Task: estimate the PBE result for Si4GeC3 [P-43m] (remark: doubtful).
Answer: density of states within about 0.4 eV of the Fermi level 0.121 states/eV per atom

Q: What does PET-OMAD-S (machine-learned potential) give for a (101̄0)-oriented C₃NbTa₂ surface [No. 164] (5.4 Å film)?
A: The surface energy is 3.7 J/m².